Calculated properties

titanite-type CaGe2O5 (space group No. 15), Cr substitutional on Ge (6-fold site), 1 out of 8 / r2SCAN+rVV10 / total spin moment per cell: 2 μ_B / maximum local spin moment: 1.778 μ_B
LaSAt (space group No. 166), As substitutional on S, 1 out of 8 / LDA / total spin moment per cell: 1 μ_B / maximum local spin moment: 0.534 μ_B
MgMnO2 (space group P21/m), neutral O interstitial, 32-atom cell / r2SCAN / total spin moment per cell: 0.000 μ_B / maximum local spin moment: 4.462 μ_B
Cs2PoCl2Br4 (space group No. 139), Sb substitutional on Po, 1 out of 4 / r2SCAN / total spin moment per cell: 1 μ_B / maximum local spin moment: 0.185 μ_B